{"formula": "21R-carborundum", "case": "under +6.75% shear between [11̄00] and [0001]", "xc": "MEAM (force field)", "energy relative to the unstrained cell [meV/atom]": 17.33, "shear stress [GPa]": 8.184}
{"formula": "K2ZrTiO6", "sg": "Cm", "case": "+0.8% uniaxial strain along [100]", "xc": "PET-OMAD-S (machine-learned potential)", "energy relative to the unstrained cell [meV/atom]": 0.253, "uniaxial stress, positive in tension [GPa]": 0.772}
{"formula": "TiMn₂S₄", "sg": "No. 8", "case": "-0.8% isotropic strain within the (001) plane", "xc": "PET-OMat-S (machine-learned potential)", "energy relative to the unstrained cell [meV/atom]": 0.636, "mean in-plane stress, positive in tension [GPa]": -0.824}
{"formula": "Ni₃Pd₃Fe₂", "sg": "No. 47", "case": "-3% isotropic strain within the (001) plane", "xc": "LDA", "energy relative to the unstrained cell [meV/atom]": 21.09, "mean in-plane stress, positive in tension [GPa]": -9.980}
{"formula": "Cr₂Y₂C₃", "sg": "No. 12", "case": "-1% isotropic strain within the (001) plane", "xc": "PET-OMat-S (machine-learned potential)", "energy relative to the unstrained cell [meV/atom]": 1.950, "mean in-plane stress, positive in tension [GPa]": -2.449}
{"formula": "cubic monocalcium silicate perovskite", "case": "[001] axis strained by -4.5%, remaining dimensions unchanged", "xc": "rigid-ion Morse (force field)", "energy relative to the unstrained cell [meV/atom]": 21.23, "uniaxial stress, positive in tension [GPa]": -16.76}
{"formula": "La2Al2Pb3Ge", "sg": "P3m1", "case": "+1.6% uniaxial strain along [11-20], other dimensions held", "xc": "PET-OMAD-S (machine-learned potential)", "energy relative to the unstrained cell [meV/atom]": 1.419, "uniaxial stress, positive in tension [GPa]": 1.017}
{"formula": "Sn₃Au₃AgIn₂", "sg": "No. 156", "case": "under +2.25% shear between [112̄0] and [0001]", "xc": "r²SCAN", "energy relative to the unstrained cell [meV/atom]": 0.377, "shear stress [GPa]": 0.300}
{"formula": "CH₇N₇O₄", "sg": "No. 7", "case": "under biaxial strain of +1.5% in the (001) plane, other dimensions fixed", "xc": "r2SCAN+D3(BJ)", "energy relative to the unstrained cell [meV/atom]": 0.517, "mean in-plane stress, positive in tension [GPa]": 0.578}
{"formula": "K2NiF4-type dicalcium germanate", "case": "+0.75% isotropic strain within the (100) plane", "xc": "rigid-ion Morse (force field)", "energy relative to the unstrained cell [meV/atom]": 1.185, "mean in-plane stress, positive in tension [GPa]": 2.130}
{"formula": "GaCuSr₂O₃S", "sg": "No. 129", "case": "under +5.4% shear between [001] and [110]", "xc": "SevenNet-l3i5 (machine-learned potential)", "energy relative to the unstrained cell [meV/atom]": 6.550, "shear stress [GPa]": 2.585}
{"formula": "BaAgNiAl5", "sg": "C2/m", "case": "-0.75% uniaxial strain along [010]", "xc": "PET-MAD-S 1.6 (machine-learned potential)", "energy relative to the unstrained cell [meV/atom]": 0.415, "uniaxial stress, positive in tension [GPa]": -0.921}
{"formula": "rutile-type ruthenium oxide", "case": "under +2.25% shear between [100] and [001]", "xc": "MACE-MPA-0 (machine-learned potential)", "energy relative to the unstrained cell [meV/atom]": 1.432, "shear stress [GPa]": 1.868}
{"formula": "Pt₅RhMg₆", "sg": "No. 65", "case": "[010] axis strained by -4.5%, remaining dimensions unchanged", "xc": "PET-MAD-S 1.6 (machine-learned potential)", "energy relative to the unstrained cell [meV/atom]": 20.67, "uniaxial stress, positive in tension [GPa]": -10.24}
{"formula": "Ni₄Co₃Fe", "sg": "No. 71", "case": "-0.8% isotropic strain within the (100) plane", "xc": "EAM (force field)", "energy relative to the unstrained cell [meV/atom]": 0.744, "mean in-plane stress, positive in tension [GPa]": -1.393}
{"formula": "ordered Al₀.₅Ga₀.₅", "sg": "No. 166", "case": "-1% isotropic strain within the (0001) plane", "xc": "r²SCAN", "remark": "doubtful: the k-mesh, or the interpolation on it, may be too coarse", "energy relative to the unstrained cell [meV/atom]": 1.630, "mean in-plane stress, positive in tension [GPa]": -1.560}
{"formula": "Sn₃Au₃CuAg", "sg": "No. 156", "case": "-3% isotropic strain within the (101̄0) plane", "xc": "r²SCAN", "remark": "doubtful", "energy relative to the unstrained cell [meV/atom]": 9.090}
{"formula": "TiHf₄S₅Se₅", "sg": "No. 156", "case": "under biaxial strain of +2% in the (0001) plane, other dimensions fixed", "xc": "r2SCAN+D3(BJ)", "energy relative to the unstrained cell [meV/atom]": 9.173, "mean in-plane stress, positive in tension [GPa]": 3.045}
{"formula": "MoWNbTa", "sg": "No. 216", "case": "uniaxial strain ∥ [001]: +0.75%", "xc": "SevenNet-l3i5 (machine-learned potential)", "energy relative to the unstrained cell [meV/atom]": 0.417, "uniaxial stress, positive in tension [GPa]": 1.042}
{"formula": "Hg₂Cd₂MgSe₅", "sg": "No. 119", "case": "-0.8% isotropic strain within the (001) plane", "xc": "PET-OMAD-S (machine-learned potential)", "energy relative to the unstrained cell [meV/atom]": 0.415, "mean in-plane stress, positive in tension [GPa]": -0.300}
{"formula": "α-strontium metasilicate", "case": "-1.5% isotropic strain within the (010) plane", "xc": "r²SCAN", "energy relative to the unstrained cell [meV/atom]": 3.409, "mean in-plane stress, positive in tension [GPa]": -2.268}
{"formula": "Ni₄TiZrHfAs₃P", "sg": "No. 6", "case": "-1% isotropic strain within the (001) plane", "xc": "MACE-MPA-0 (machine-learned potential)", "energy relative to the unstrained cell [meV/atom]": 2.178, "mean in-plane stress, positive in tension [GPa]": -2.294}
{"formula": "Mo₂WS₂Se₄", "sg": "No. 8", "case": "-2.4% isotropic strain within the (001) plane", "xc": "GFN1-xTB (tight binding)", "remark": "doubtful: it relaxed to a cell whose proportions differ from the given one's by over 8%", "energy relative to the unstrained cell [meV/atom]": 7.947, "mean in-plane stress, positive in tension [GPa]": -3.131}
{"formula": "anatase (titania)", "case": "-1% isotropic strain within the (001) plane", "xc": "Buckingham (force field)", "energy relative to the unstrained cell [meV/atom]": 3.083, "mean in-plane stress, positive in tension [GPa]": -4.402}
{"formula": "CuBC4N4", "sg": "P-43m", "case": "+1% biaxial strain in the (110) plane", "xc": "PBEsol", "energy relative to the unstrained cell [meV/atom]": 0.409, "mean in-plane stress, positive in tension [GPa]": 0.533}
{"formula": "ordered Cd₀.₅Zn₀.₅Te", "sg": "No. 115", "case": "[110] axis strained by +3%, remaining dimensions unchanged", "xc": "PET-OMAD-S (machine-learned potential)", "energy relative to the unstrained cell [meV/atom]": 4.918, "uniaxial stress, positive in tension [GPa]": 1.696}
{"formula": "Ti₄GeC₂P", "sg": "No. 187", "case": "[112̄0] axis strained by +1%, remaining dimensions unchanged", "xc": "PET-MAD-S 1.6 (machine-learned potential)", "energy relative to the unstrained cell [meV/atom]": 1.066, "uniaxial stress, positive in tension [GPa]": 2.653}
{"formula": "ZnCa₂Sb₂", "sg": "No. 12", "case": "-1% isotropic strain within the (010) plane", "xc": "HSE06", "energy relative to the unstrained cell [meV/atom]": 1.458, "mean in-plane stress, positive in tension [GPa]": -0.853}
{"formula": "In₂Ni₃Te₂", "sg": "No. 12", "case": "+1.5% isotropic strain within the (100) plane", "xc": "PET-OMAD-S (machine-learned potential)", "energy relative to the unstrained cell [meV/atom]": 2.507, "mean in-plane stress, positive in tension [GPa]": 1.426}
{"formula": "Rb2MgCdF6", "sg": "Fm-3m", "case": "+1% biaxial strain in the (001) plane", "xc": "PBEsol", "energy relative to the unstrained cell [meV/atom]": 1.202, "mean in-plane stress, positive in tension [GPa]": 1.287}
{"formula": "BaSrCo4P8", "sg": "P4/mmm", "case": "+2% biaxial strain in the (001) plane", "xc": "LDA", "remark": "doubtful", "energy relative to the unstrained cell [meV/atom]": 9.268}
{"formula": "D022 Pd₃Nb", "sg": "No. 139", "case": "+2.4% isotropic strain within the (001) plane", "xc": "PET-MAD-S 1.6 (machine-learned potential)", "energy relative to the unstrained cell [meV/atom]": 13.73, "mean in-plane stress, positive in tension [GPa]": 5.730}